r²SCAN gives Ag substituting for Rh at the Σ5 (310)[001] symmetric tilt grain boundary in RhAl with the CsCl structure (area per solute atom of 0.84 nm²) (remark: not checked against measurements) a Rice-Wang ΔW_sep per solute, most favorable free-surface site on either side of the fracture (< 0 embrittling) of -1.16 eV, a W_sep(segregated) − W_sep(clean), solute at the lowest-energy site on either fracture surface of -0.22 J m⁻² and a segregation energy at the free surface for the solute in its preferred site on either fracture surface, zero at a substitutional site in bulk RhAl (negative = segregates) of -2.61 eV. GGA-PBEsol gives Zr at the Cu(111)/Ti(0001) coincidence interface (1 solute per 0.66 nm², 4:3 surface unit cell match, twist angle 30°, Ti strain -0.6% and -0.6%) (remark: the same calculation in r2SCAN missed its lab check; an idealized interface, with no sites tried inside the Ti; the conductor would break within itself first) a Rice-Wang embrittlement energy per solute atom, signed negative for embrittlers and positive for cohesion enhancers, solute ending up on the Cu fracture surface of -0.17 eV. r²SCAN gives Cu at the Rh(111)/TaN(0001) coincidence interface with N-terminated WC-type TaN (Γ = 1/1.00 atoms/nm², 16:13 interface supercell, twisted by 13.9°, TaN lattice strained 1.5% and 1.5%) (remark: this method missed its lab check; an idealized interface, with no sites tried inside the TaN; the host has moments that may be an artifact; the fracture surfaces are metastable) a Rice-Wang embrittlement energy per solute atom, signed negative for embrittlers and positive for cohesion enhancers, solute ending up on the Rh fracture surface of 0.17 eV and a change in work of separation per area for cleavage that leaves the solute on rhodium of 0.03 J m⁻². GGA-PBEsol predicts that Cr at the coincidence interface of Cu(111) with N-terminated WC-type TaN(0001) (one solute atom per 0.66 nm², matched at 4:3 surface cells, rotated by 30°, TaN strained by -0.6% and -0.6%) (remark: the same calculation in r2SCAN missed its lab check; an idealized interface, with no sites tried inside the TaN; the two sides sheared, so it depends on the coverage; the fracture surfaces are metastable) has a Rice-Wang embrittlement energy per solute atom, signed negative for embrittlers and positive for cohesion enhancers, solute ending up on the Cu fracture surface of 1.58 eV. RPBE gives sigma-9 (221)[11̄0] symmetric tilt grain boundary in bcc W containing H (area per solute atom of 0.90 nm²) (remark: only its sign in r2SCAN was checked against measurements) a Rice-Wang ΔW_sep per solute, most favorable free-surface site on either side of the fracture (< 0 embrittling) of -1.00 eV. GGA-PBEsol gives B interstitial at the coincidence-site-lattice interface between tetragonal WSi₂(110) and N-terminated TiN(111) (Γ = 1/0.71 atoms/nm², 4:9 interface supercell, twisted by 0.2°, TiN lattice strained 1.2% and 0.4%) (remark: the same calculation in r2SCAN missed its lab check; an idealized interface, with no sites tried inside the TiN; the fracture surfaces are metastable) a Rice-Wang change in work of separation per solute atom, solute on the WSi₂ fracture surface (negative if embrittling) of 0.06 eV. r²SCAN predicts that copper substituting for cobalt at the coincidence interface between Si-terminated CoSi₂(111) and Ru(0001) (1 solute per 0.86 nm², 7:13 surface unit cell match, twist angle 5.2°, Ru strain 2% and 2%) (remark: this method missed its lab check; an idealized interface, with no sites tried inside the Ru; the conductor would break within itself first) has a Rice-Wang change in work of separation per solute atom, solute on the CoSi₂ fracture surface (negative if embrittling) of -0.35 eV and a change in work of separation per unit area, solute on the CoSi₂ fracture surface of -0.07 J m⁻². GGA-PBEsol gives chromium at the coincidence interface of copper (111) with silicon-terminated 3C-SiC(111) (Γ = 1/0.72 atoms/nm², 13:9 interface supercell, twisted by 13.9°, SiC lattice strained -1.4% and -1.4%) (remark: the same calculation in r2SCAN missed its lab check; an idealized interface, with no sites tried inside the SiC; the conductor would break within itself first; includes a transfer of charge that parted faces wouldn't have) a Rice-Wang change in work of separation per solute atom, solute on the SiC fracture surface (negative if embrittling) of 0.03 eV.